First-principles data

BiInTe3 [P21/m], Mo on Bi's site by the study of a defect in HSE06 (with r2SCAN+rVV10's lattice and size correction) => defect's donor level by HSE06, below the conduction-band bottom 0.27 eV, defect's deepest level by HSE06, from the nearer band edge 0.27 eV
orthorhombic Bi2Se2S [Pnma], S-site Br by the study of a defect in HSE06 (with r2SCAN+rVV10's lattice and size correction) => defect's donor level by HSE06, below the conduction-band bottom 0.03 eV, defect's acceptor level by HSE06, above the valence-band top 1.55 eV, defect's deepest level by HSE06, from the nearer band edge 0.03 eV
monoclinic Ti3Zr5Pb8O24 [Pm], interstitial F atom by the study of a defect in HSE06 (with r2SCAN's lattice and size correction) => defect's donor level by HSE06, below the conduction-band bottom 2.87 eV, defect's acceptor level by HSE06, above the valence-band top 0.80 eV, defect's deepest level by HSE06, from the nearer band edge 0.80 eV
rhombohedral As2Te2S [R-3m], S-site Cl by a hydrogen-like model (on r2SCAN+rVV10's band mass) (remark: a hydrogen-like estimate) => defect's donor level by HSE06, below the conduction-band bottom 0.00 eV, defect's deepest level by HSE06, from the nearer band edge 0.00 eV
BaSrTi2O6 [I4mm], Ba on Sr's site by the study of a defect in HSE06 (with r2SCAN's lattice and size correction) => defect's donor level by HSE06, below the conduction-band bottom 3.09 eV, defect's deepest level by HSE06, from the nearer band edge 0.30 eV
monoclinic Cd2Si2As3P [C2], interstitial Ni atom by the study of a defect in HSE06 (with r2SCAN's lattice and size correction) => defect's donor level by HSE06, below the conduction-band bottom 1.20 eV, defect's deepest level by HSE06, from the nearer band edge 0.53 eV
tetragonal ordered Ge0.5Si0.5S2 [I-4], Si-site Ni by the study of a defect in HSE06 (with r2SCAN's lattice and size correction) => defect's donor level by HSE06, below the conduction-band bottom 3.30 eV, defect's acceptor level by HSE06, above the valence-band top 1.05 eV, defect's deepest level by HSE06, from the nearer band edge 1.53 eV
monoclinic ZrO2 [P21/c], interstitial N by the study of a defect in HSE06 (with r2SCAN's lattice and size correction) => defect's donor level by HSE06, below the conduction-band bottom 2.70 eV, defect's acceptor level by HSE06, above the valence-band top 2.55 eV, defect's deepest level by HSE06, from the nearer band edge 2.55 eV
LTA-type zeolite silicon(IV) oxide, Si-site S by the study of a defect in HSE06 (with r2SCAN's lattice and size correction) => defect's donor level by HSE06, below the conduction-band bottom 5.14 eV, defect's acceptor level by HSE06, above the valence-band top 6.45 eV, defect's deepest level by HSE06, from the nearer band edge 2.21 eV
Ba3V4O13 [C2/c], Te on V's site by the study of a defect in HSE06 (with r2SCAN's lattice and size correction) => defect's donor level by HSE06, below the conduction-band bottom 2.68 eV, defect's acceptor level by HSE06, above the valence-band top 2.00 eV, defect's deepest level by HSE06, from the nearer band edge 2.00 eV
α-YPS, Y-site Zr by the study of a defect in HSE06 (with r2SCAN's lattice and size correction) => defect's donor level by HSE06, below the conduction-band bottom 1.97 eV, defect's acceptor level by HSE06, above the valence-band top 5.53 eV, defect's deepest level by HSE06, from the nearer band edge 1.97 eV
cubic ordered Mg0.125Cd0.875Te [F-43m], Cd-site vanadium by the study of a defect in HSE06 (with r2SCAN+rVV10's lattice and size correction) => defect's donor level by HSE06, below the conduction-band bottom 1.02 eV, defect's deepest level by HSE06, from the nearer band edge 0.74 eV
GaAlSbAs [R3m], interstitial H by a hydrogen-like model (on r2SCAN's band mass) (remark: a hydrogen-like estimate) => defect's donor level by HSE06, below the conduction-band bottom 0.01 eV, defect's deepest level by HSE06, from the nearer band edge 0.01 eV